DFT results

| formula | space group | system | method | electron affinity [eV] |
|---|---|---|---|---|
| cubic AuBiSr(110) | F-43m | 5.0 Å thick layer | HSE06 | 2.6 |
| orthorhombic Hg4MgSTe4(100) | Imm2 | 9.1 Å thick layer | r²SCAN | 4.5 |
| tetragonal BiFeO4(110) | I41md | 9.7 Å thick layer | r²SCAN | 5.5 |
| tetragonal Br4InK3(100) | I4/mmm | 16.3 Å thick layer | r2SCAN+D3(BJ)-ATM | 1.8 |
| monoclinic GaInSSe | Cm | two-dimensional structure, number of layers: 1 | rev-vdW-DF2 | 3.9 |
| tetragonal I2O2Sr2Zn | I4/mmm | two-dimensional structure, 3 monolayers | HISS+SOC | 2.8 |
| FGaS | - | Ge substitutional on Ga in a sheet, sublattice concentration 1/12 | PBEsol | 5.8 |
| hexagonal BaKSb(11-20) | P63/mmc | 11.9 Å thick layer | WC | 2.3 |
| KMnF3 | - | (100) film, about 9 Å thick, with Br for the outermost F | PBEsol | 3.8 |
| monoclinic Hf2SSe3 | P2/m | two-dimensional structure, number of layers: 1 | HSE06+D3 | 4.9 |
| tetragonal BH4K(100) | P42/nmc | 4.6 Å thick layer | LDA | 1.5 |
| Cl2Pb | - | slab model of the (001) surface, approximately 9 Å thick | PBEsol | 3.4 |